Computed values

With r2SCAN, we obtain for C on Si's site with added H near the interface of SiO2 on the polar faces of 4H-SiC (6.4 Å into the 4H-SiC from interface 2, the C face, (000-1), of 4H-SiC against SiO2) (remark: one site in one model; the passivant doesn't stay bonded at the defect; this method missed its lab check) a C-H bond length (charge state 0) of 1.100 Å, a harmonic C-H stretch wavenumber (charge state 0) of 2765 cm-1, an anharmonic C-H stretch wavenumber (charge state 0) of 2458 cm-1, a harmonic C-D stretch wavenumber (charge state 0) of 2030 cm-1 and an anharmonic C-D stretch wavenumber (charge state 0) of 1868 cm-1.
With r2SCAN, we obtain for C on As's site with added H near the interface of Al2O3 on As-terminated In0.5Ga0.5As(001) (3.8 Å into the In0.5Ga0.5As from interface 1, the upper As-terminated (001) face of In0.5Ga0.5As against Al2O3) (remark: one site in one model; this method missed its lab check) a C-H bond length (charge state 0) of 1.103 Å, a harmonic C-H stretch wavenumber (charge state 0) of 2927 cm-1, an anharmonic C-H stretch wavenumber (charge state 0) of 2780 cm-1, a harmonic C-D stretch wavenumber (charge state 0) of 2149 cm-1 and an anharmonic C-D stretch wavenumber (charge state 0) of 2070 cm-1.